r2SCAN, of the electrons alone, at long wavelengths run on perovskite GaDyO3 finished: linear birefringence = 0.034, refractive index = 2.051